First-principles data

Q: What does r²SCAN+rVV10 give for RbGdZnSe3 [Cmcm, No. 63]?
A: The average QTAIM atomic volume of Rb is 28.1 Å³, the average QTAIM atomic volume of Gd is 17.1 Å³, the average QTAIM atomic volume of Zn is 14.3 Å³ and the average QTAIM atomic volume of Se is 37.0 Å³.

Q: What does DFT (r2SCAN) give for YScS2 [R-3m]?
A: The average QTAIM atomic volume of Y is 15.0 Å³, the average QTAIM atomic volume of Sc is 11.0 Å³ and the average QTAIM atomic volume of S is 25.7 Å³.

Q: What does r²SCAN+rVV10 give for NaTmMgCl6 [P-31c, No. 163]?
A: The average QTAIM atomic volume of Na is 9.4 Å³, the average QTAIM atomic volume of Tm is 13.7 Å³, the average QTAIM atomic volume of Mg is 5.5 Å³ and the average QTAIM atomic volume of Cl is 32.1 Å³.

Task: estimate the DFT (r2SCAN) result for Heusler SmAu2In.
Answer: average QTAIM atomic volume of Sm 17.3 Å³, average QTAIM atomic volume of Au 24.8 Å³ and average QTAIM atomic volume of In 19.8 Å³

Task: estimate the DFT (r2SCAN) result for Pd3Pt6Ag [P-3m1].
Answer: average QTAIM atomic volume of Pd 14.2 Å³, average QTAIM atomic volume of Pt 16.0 Å³ and average QTAIM atomic volume of Ag 14.6 Å³

Task: estimate the r²SCAN+rVV10 result for Hg3PI3 [Pm, No. 6].
Answer: average QTAIM atomic volume of Hg 26.4 Å³, average QTAIM atomic volume of P 22.3 Å³ and average QTAIM atomic volume of I 45.1 Å³

Task: estimate the DFT (r2SCAN) result for Rh2GaAl [Fm-3m, No. 225].
Answer: average QTAIM atomic volume of Rh 18.7 Å³, average QTAIM atomic volume of Ga 10.8 Å³ and average QTAIM atomic volume of Al 5.1 Å³

Q: What does DFT (r2SCAN) give for Sc10B2Cl15 [P-1, No. 2]?
A: The average QTAIM atomic volume of Sc is 10.9 Å³, the average QTAIM atomic volume of B is 21.4 Å³ and the average QTAIM atomic volume of Cl is 28.2 Å³.

Task: estimate the DFT (r2SCAN) result for FeCoSb4 [P2/m, No. 10].
Answer: average QTAIM atomic volume of Fe 13.0 Å³, average QTAIM atomic volume of Co 13.5 Å³ and average QTAIM atomic volume of Sb 23.9 Å³

Task: estimate the DFT (r2SCAN) result for YAg2InO4 [P-3m1, No. 164].
Answer: average QTAIM atomic volume of Ag 22.6 Å³, average QTAIM atomic volume of Y 12.2 Å³, average QTAIM atomic volume of In 12.4 Å³ and average QTAIM atomic volume of O 13.9 Å³

Task: estimate the DFT (r2SCAN) result for MgPo(BO3)2 [R-3, No. 148].
Answer: average QTAIM atomic volume of Mg 4.7 Å³, average QTAIM atomic volume of B 1.5 Å³, average QTAIM atomic volume of Po 15.2 Å³ and average QTAIM atomic volume of O 13.8 Å³

Task: estimate the r²SCAN+rVV10 result for CaLa4P5 [Immm, No. 71].
Answer: average QTAIM atomic volume of Ca 14.4 Å³, average QTAIM atomic volume of La 22.2 Å³ and average QTAIM atomic volume of P 33.8 Å³

Q: What does r²SCAN+U give for FeB2O4 [P-1, No. 2]?
A: The average QTAIM atomic volume of Fe is 9.4 Å³, the average QTAIM atomic volume of B is 1.2 Å³ and the average QTAIM atomic volume of O is 11.2 Å³.

Task: estimate the DFT (r2SCAN) result for SrBi2InO6 [R3].
Answer: average QTAIM atomic volume of Sr 17.0 Å³, average QTAIM atomic volume of Bi 17.6 Å³, average QTAIM atomic volume of In 12.7 Å³ and average QTAIM atomic volume of O 15.0 Å³

Q: What does DFT (r2SCAN) give for Ni4Rh2Zn [C2/m, No. 12]?
A: The average QTAIM atomic volume of Ni is 10.8 Å³, the average QTAIM atomic volume of Rh is 14.9 Å³ and the average QTAIM atomic volume of Zn is 10.5 Å³.

Q: What does r²SCAN+rVV10 give for CaYAgTe2S [Cmcm]?
A: The average QTAIM atomic volume of Ag is 20.4 Å³, the average QTAIM atomic volume of Ca is 14.9 Å³, the average QTAIM atomic volume of Y is 15.5 Å³, the average QTAIM atomic volume of Te is 39.8 Å³ and the average QTAIM atomic volume of S is 26.9 Å³.

Q: What does DFT (r2SCAN) give for Hf2Zn2Ga [Cmmm, No. 65]?
A: The average QTAIM atomic volume of Hf is 16.1 Å³, the average QTAIM atomic volume of Zn is 16.4 Å³ and the average QTAIM atomic volume of Ga is 20.1 Å³.

Q: What does r²SCAN+rVV10 give for Na2SiSe4 [C2/m]?
A: The average QTAIM atomic volume of Na is 10.8 Å³, the average QTAIM atomic volume of Si is 7.8 Å³ and the average QTAIM atomic volume of Se is 38.6 Å³.

Q: What does DFT (r2SCAN) give for Pd2Ag2Zn [I4/mmm, No. 139]?
A: The average QTAIM atomic volume of Pd is 16.6 Å³, the average QTAIM atomic volume of Ag is 16.6 Å³ and the average QTAIM atomic volume of Zn is 10.8 Å³.

Q: What does DFT (r2SCAN) give for LiGaCl4 [P2_1/c, No. 14]?
A: The average QTAIM atomic volume of Li is 3.9 Å³, the average QTAIM atomic volume of Ga is 10.9 Å³ and the average QTAIM atomic volume of Cl is 33.1 Å³.

Task: estimate the DFT (r2SCAN) result for CuAl7 [Fm-3m, No. 225].
Answer: average QTAIM atomic volume of Cu 17.3 Å³ and average QTAIM atomic volume of Al 15.0 Å³

Q: What does r²SCAN+U+rVV10 give for V6O5F19 [Cm]?
A: The average QTAIM atomic volume of V is 6.4 Å³, the average QTAIM atomic volume of O is 13.4 Å³ and the average QTAIM atomic volume of F is 13.2 Å³.

Q: What does r²SCAN+rVV10 give for AgGaTe2 [P2_1/c, No. 14]?
A: The average QTAIM atomic volume of Ag is 22.8 Å³, the average QTAIM atomic volume of Ga is 18.4 Å³ and the average QTAIM atomic volume of Te is 37.9 Å³.

Task: estimate the DFT (r2SCAN) result for V4Mn2Ga3C3 [C2/c, No. 15].
Answer: average QTAIM atomic volume of V 9.3 Å³, average QTAIM atomic volume of Mn 10.4 Å³, average QTAIM atomic volume of Ga 17.3 Å³ and average QTAIM atomic volume of C 10.3 Å³